Simulation summary

a-InGaZnO (In:Ga:Zn = 1:4:1), Ga atom (bonded to 5 O; 2.42 Å from the defect) at interstitial H (charge -1; as a hydroxyl; nearest metals Ga at 2.4 Å, Ga at 2.7 Å, In at 2.8 Å, In at 3.0 Å and Ga at 3.1 Å) by HSE06 on r²SCAN geometries (remark: such values missed their lab check; a learned potential made the glass; metals trap two of the electrons, and in HSE06 such forms are almost never as stable as charge +1) → ⁷¹Ga quadrupole coupling constant (C_Q) 12.5 MHz
HfZrO4 (Pc), N on O's site, on the O site with 2 Hf + 1 Zr neighbours at a mean 2.11 Å, net spin 1 μB at charge +2 and 0 μB at charge +1, in a metastable form at charge +2 by DFT (r2SCAN) (remark: such values missed their lab check) → 0 K emission peak width (FWHM) for capture of a CBM electron by the +2 charge state 0.55 eV